TiB2 (10-11) contact on cubic CdSe (110) by r²SCAN+rVV10 with HSE06 band edges (remark: this method failed a lab check: a barrier's change between two metals on one substrate) -> electron barrier -0.39 eV, hole barrier 1.78 eV
crystalline Nb3W/ZrO2 gate stack, with 4.5 O/nm² at the interface by r2SCAN (remark: a learned potential made the glass; this method failed its lab check) -> effective work function 3.778 eV
Cd (0001)/tetragonal zirconia-structured ZrO2 (001) interface by r²SCAN+rVV10 with HSE06 band edges -> electron barrier 0.74 eV
Cu (111)/C49-structured TiSi2 (001) interface by r²SCAN+rVV10 (remark: this method failed its lab check) -> work of separation 3.00 J/m², work of adhesion (at most twice the metal's surface energy) 3.00 J/m², contact angle 52 degrees
Ga3Si/HfSiO4 gate stack by r2SCAN (remark: a learned potential made the glass) -> work function of the parted electrode 4.173 eV, unrelaxed work of separation 0.634 J/m²
amorphous Ga1O0.91N0.39 on 4H-SiC by dielectric-dependent PBE0 (remark: a learned potential made the glass) -> calculated insulator gap 3.331 eV
PdTe2 (0001) on CuInO2 (11-20) by r²SCAN+rVV10 (remark: this method failed a lab check: work of separation) -> work of separation 0.81 J/m²
interface of Al0.375Ga0.625As0.9375P0.0625 with GaAsP (31.25% P) grown on GaAs(001) by HSE06 with spin–orbit coupling -> electron barrier from the first layer into the second -0.156 eV, hole barrier from the first layer into the second -0.153 eV, calculated first layer's gap 1.858 eV, calculated second layer's gap 1.550 eV
Sr/O-terminated diamond (110) contact by r²SCAN with HSE06 band edges (remark: this method failed its lab check) -> electron barrier 1.97 eV, hole barrier 3.32 eV
K(110) on Ta-ended TaN(0001) (tungsten carbide structure) by r²SCAN+rVV10 -> work of separation 1.33 J/m², work of adhesion (at most twice the metal's surface energy) 0.26 J/m², contact angle 0 degrees, spacing 3.22 Å
Sr3As4 (110) on a ZnTe (100) substrate by r²SCAN+rVV10 with HSE06 band edges -> valence offset (film less substrate) -0.48 eV, conduction offset (film less substrate) -1.38 eV
Ag (001)/diamond-structured C (111) interface by r²SCAN+rVV10 (remark: this method failed its lab check) -> work of separation 0.89 J/m², work of adhesion (at most twice the metal's surface energy) 0.89 J/m², contact angle 108 degrees [lab value: Ag on C (diamond): work of adhesion 0.45 J/m² (1273 K, liquid metal, contact angle)]
P4mm BaTiO3(100) on Pbam PbZrO3(001) by r²SCAN+rVV10 -> work of separation 2.53 J/m², shortest distance across 2.11 Å, interface dipole -2.26 eV
PbS (100) on GaO2H (100) by r²SCAN+rVV10 -> work of separation 0.34 J/m², shortest distance across 3.05 Å, interface dipole 0.02 eV
K (110)/NaF (001) interface by r²SCAN+rVV10 -> spacing 2.89 Å
Nb (110)/Nb2O5 (100) interface by r²SCAN+rVV10 (remark: this method failed its lab check) -> work of separation 3.45 J/m², work of adhesion (at most twice the metal's surface energy) 3.45 J/m², contact angle 67 degrees
MoTeS/WS2 heterobilayer by r²SCAN+rVV10 with HSE06 band edges (remark: this method failed a lab check: barrier for holes) -> hole barrier from the lower sheet into the upper 0.370 eV
GeSe/GeH heterobilayer by r²SCAN+rVV10 with HSE06 band edges (remark: this method failed a lab check: barrier for holes) -> hole barrier from the lower sheet into the upper -0.127 eV
monolayer TiS3/W (100) by r²SCAN+rVV10 with HSE06 band edges (remark: the sheet didn't stay whole; this method failed a lab check: a barrier's change between two contacts, against spectra) -> electron barrier 0.061 eV, hole barrier 1.054 eV
Mg0.7Y0.3O0.84N0.21 gate dielectric on 4H-SiC by r²SCAN with hybrid band edges (remark: a learned potential made the glass) -> hole barrier 1.221 eV
CuAl2 (110) contact on FeF2 (101) by r²SCAN+rVV10 with HSE06 band edges (remark: this method failed a lab check: a barrier's change between two metals on one substrate) -> electron barrier 2.01 eV, hole barrier 1.70 eV
Ag3Sn (100) on tetragonal HfO2 (101) by r²SCAN+rVV10 -> shortest distance across 2.41 Å, interface dipole 0.07 eV
P6222 NbGe2(10-10) on Cmcm Sr2Ta2O7(010) by r²SCAN+rVV10 with HSE06 band edges (remark: this method failed a lab check: a barrier's change between two metals on one substrate) -> electron barrier -0.01 eV, hole barrier 4.37 eV
HfSi2 (001) on InGaZnO4 (11-20) by r²SCAN+rVV10 (remark: this method failed a lab check: work of separation) -> work of separation 1.47 J/m²
CaSi/Si (100) contact, with segregated Te by r²SCAN with HSE06 band edges (remark: this method failed its lab check) -> electron barrier 0.31 eV, hole barrier 0.81 eV
ScCl3 (0001) on Sb2Te3 (0001) by r²SCAN+rVV10 -> work of separation 0.17 J/m², shortest distance across 3.64 Å, interface dipole -0.01 eV
BiOI/HfS2 heterobilayer by r²SCAN+rVV10 with HSE06 band edges -> electron barrier from the lower sheet into the upper 0.082 eV
P63/mmc SrCuAs(10-10) on P4/nmm PrOCl(001) by r²SCAN+rVV10 -> work of separation 0.58 J/m², shortest distance across 2.59 Å, interface dipole 0.09 eV
LaSe (100) contact on KMgH3 (110) by r²SCAN+rVV10 with HSE06 band edges (remark: this method failed a lab check: a barrier's change between two metals on one substrate) -> electron barrier 0.25 eV, hole barrier 3.36 eV
monolayer SnSe2/NiAl (110) by r²SCAN+rVV10 with HSE06 band edges (remark: the sheet didn't stay whole; this method failed a lab check: a barrier's change between two contacts, against spectra) -> electron barrier 0.382 eV, hole barrier 1.053 eV
Cu (111)/AlN (11−20) interface by r²SCAN+rVV10 -> spacing 2.03 Å
TaSn2/O-terminated diamond (100) contact by r²SCAN with HSE06 band edges (remark: this method failed its lab check) -> electron barrier 3.36 eV, hole barrier 1.94 eV